According to LDA, La₈Se₁₁S (space group Pm, No. 6) (remark: doubtful: it includes the strain energy of another functional's geometry) has a ΔH_mix relative to La₂S₃ (Pnma) and La₂Se₃ (Pnma) of 1.783 meV per atom. According to LDA, La₈Se₃S₉ (space group Pm, No. 6) (remark: doubtful: it includes the strain energy of another functional's geometry) has a ΔH_mix relative to La₂S₃ (Pnma) and La₂Se₃ (Pnma) of 3.120 meV per atom.